Ta2AuAl(110) surface (space group P4/mmm), 8.1 Å slab | BEEF-vdW | density of electronic states g(E) within roughly 0.2 eV on either side of the Fermi level 0.594 states/eV per atom
MnIrCoAl(110) surface (space group F-43m), 10.3 Å slab | LDA | density of electronic states g(E) within roughly 0.2 eV on either side of the Fermi level 0.974 states/eV per atom | DOS spin polarization near EF 34.91 % | largest atomic spin magnetic moment 3.058 μB
MgLaCuZn(110) surface (space group F-43m), 4.9 Å slab | HISS | density of electronic states g(E) within roughly 0.2 eV on either side of the Fermi level 0.289 states/eV per atom
CaAg2GaS4(100) surface (space group I-42m), 16.9 Å slab | HSE | density of electronic states g(E) within roughly 0.2 eV on either side of the Fermi level 0.257 states/eV per atom
Ru2Co3, thin (100)-oriented layer, ~11 Å thick ({211} of the parent cubic lattice), outermost Ru replaced by Cu | GGA-PBEsol (remark: doubtful) | density of electronic states g(E) within roughly 0.2 eV on either side of the Fermi level 1.394 states/eV per atom | DOS spin polarization near EF -19.47 % | largest atomic spin magnetic moment 1.504 μB
hexagonal Laves phase HfFe2(10-10) surface, 8.4 Å slab | r2SCAN+rVV10 | density of electronic states g(E) within roughly 0.2 eV on either side of the Fermi level 0.751 states/eV per atom | DOS spin polarization near EF -28.93 % | largest atomic spin magnetic moment 2.987 μB
MgLaSc2Pd4(11-20) surface (space group R-3m), 11.4 Å slab | HSE03 | density of electronic states g(E) within roughly 0.2 eV on either side of the Fermi level 0.586 states/eV per atom
Ti2W2CN (space group I-4m2) | HSE | density of electronic states g(E) within roughly 0.2 eV on either side of the Fermi level 0.534 states/eV per atom
ordered W0.5Mo0.5Ge2, thin (110)-oriented layer, approx. thickness 9 Å, Ta instead of the outermost Mo | HSE12 | density of electronic states g(E) within roughly 0.2 eV on either side of the Fermi level 0.439 states/eV per atom
rutile tungsten dioxide(101) surface (space group P42/mnm), 7.1 Å slab | r2SCAN+SOC | density of electronic states g(E) within roughly 0.2 eV on either side of the Fermi level 0.281 states/eV per atom
TiSiGe(010) surface (space group Fdd2), 8.6 Å slab | LDA | density of electronic states g(E) within roughly 0.2 eV on either side of the Fermi level 0.761 states/eV per atom
Hg2NbF6(10-10) surface (space group P-31m), 13.0 Å slab | r²SCAN | density of electronic states g(E) within roughly 0.2 eV on either side of the Fermi level 0.092 states/eV per atom
tetragonal triuranium silicide(101) surface, 9.7 Å slab | r²SCAN | density of electronic states g(E) within roughly 0.2 eV on either side of the Fermi level 2.229 states/eV per atom
Hf2N (space group Pnnm) | HISS+SOC | density of electronic states g(E) within roughly 0.2 eV on either side of the Fermi level 0.307 states/eV per atom
Sr2CaIr(010) surface (space group Pnma), 4.8 Å slab | r2SCAN+SOC (remark: doubtful) | density of electronic states g(E) within roughly 0.2 eV on either side of the Fermi level 0.539 states/eV per atom
ScTe3 (space group Cmcm), 2D sheet, 2L | TASK | density of electronic states g(E) within roughly 0.2 eV on either side of the Fermi level 0.178 states/eV per atom
Zr2Ir6B(111) surface (space group Fm-3m), 9.3 Å slab | r2SCAN+SOC | density of electronic states g(E) within roughly 0.2 eV on either side of the Fermi level 0.358 states/eV per atom
CaAg2In (space group Fm-3m) | GGA-PBEsol | density of electronic states g(E) within roughly 0.2 eV on either side of the Fermi level 0.432 states/eV per atom | average electron speed at the Fermi level 8.137 10⁵ m/s
V4In2CN (space group P-3m1) | HSE | density of electronic states g(E) within roughly 0.2 eV on either side of the Fermi level 0.479 states/eV per atom
SrNi2In2(001) surface (space group C2/m), 9.6 Å slab | WC (remark: doubtful) | density of electronic states g(E) within roughly 0.2 eV on either side of the Fermi level 0.787 states/eV per atom
YRuSn2(001) surface (space group Cmcm), 7.4 Å slab | r²SCAN | density of electronic states g(E) within roughly 0.2 eV on either side of the Fermi level 0.551 states/eV per atom
Pd2SnP(001) surface (space group Pnma), 13.6 Å slab | GGA-PBEsol (remark: doubtful) | density of electronic states g(E) within roughly 0.2 eV on either side of the Fermi level 0.394 states/eV per atom
CaIrGa4(001) surface (space group Pmma), 13.8 Å slab | HSE | density of electronic states g(E) within roughly 0.2 eV on either side of the Fermi level 0.356 states/eV per atom
ZrNb2WN4 (space group P3m1), (11-20) surface, 5.9 Å film | GGA-PBEsol | density of electronic states g(E) within roughly 0.2 eV on either side of the Fermi level 0.626 states/eV per atom